Simulation summary

| Crystal | System | Method | Remark | Distance from the attacked Si to the leaving O [Å] | Distance from the attacked Si to the molecule's O [Å] | Distance from the molecule's O to the transferred H [Å] | Distance from the leaving O to the transferred H [Å] |
|---|---|---|---|---|---|---|---|
| densified amorphous SiO2 | reaction Si-O + H2O → Si-OH + H-O of one molecule with one Si-O bond, at one 1.64 Å bond picked for a low product, with the attacked Si bonded to 4 O, and the leaving O to 2 Si at an angle of 123° to the bond, in the product | r2SCAN+rVV10 | the glass is a bond-switching model | 4.16 | 1.62 | 2.23 | 0.97 |